{"formula": "reaction Rh(C2H4)2(acac)* → Rh(C2H4)(acac)* + C2H4* on Rh(211) precovered with 7.9 NH per nm²", "case": "1.78 nm² cell, acac: acetylacetonate", "xc": "harmonic transition-state theory on r²SCAN+rVV10//rev-vdW-DF2", "remark": "the same calculation in rev-vdW-DF2 missed its lab check on clean surfaces' barriers; a lower path, on which other bonds change too, may exist; the slab's lower magnetic state isn't used; may be too fast, as any rise to the separated fragments isn't counted", "log10 of the forward rate coefficient in s⁻¹ at 200 °C": -5.4, "log10 of the forward rate coefficient in s⁻¹ at 300 °C": -1.9, "log10 of the forward rate coefficient in s⁻¹ at 400 °C": 0.5, "log₁₀ of the reaction probability per gas-surface collision at 300 °C, without blocking by the layer": -7.0}
{"formula": "surface reaction CH3OH(ads) → CH3(ads) + OH(ads) on PF3-covered Ir(111) (2.9 PF3 per nm²)", "case": "in-plane cell area 1.03 nm²", "xc": "harmonic transition-state theory on r²SCAN+rVV10//rev-vdW-DF2", "remark": "the same calculation in rev-vdW-DF2 missed its lab check on clean surfaces' barriers", "log10 of the forward rate coefficient in s⁻¹ at 200 °C": -7.7, "log10 of the forward rate coefficient in s⁻¹ at 300 °C": -4.0, "log10 of the forward rate coefficient in s⁻¹ at 400 °C": -1.4, "log10 of the reverse rate constant in s⁻¹ at 300 °C, per site at unit coverages": -5.8, "log₁₀ of the reaction probability per gas-surface collision at 300 °C, without blocking by the layer": -12.9}